Computed values

compound; symmetry; system; functional; remark; substitution energy [eV]
Mg3Sc2Ru; P4/mmm, tetragonal; Ca dopant on a Mg site (next to 12 Mg), 1 in 27; SOGGA; doubtful: it includes the strain energy of another functional's geometry; 0.09
δ-MoN; P63mc; Pd substituting for Mo (site 1 of 2), 1 in 16; optB88-vdW; doubtful: it includes the strain energy of another functional's geometry; 3.19
TaN; P-62m; Cl substituting for N, 1 in 18; HSE; doubtful: it includes the strain energy of another functional's geometry; 6.95
Ta4CuTe4Se4; I-4m2, tetragonal; Ru dopant on a Ta site, 1 in 8; MACE-MPA-0 (machine-learned potential); -; 0.59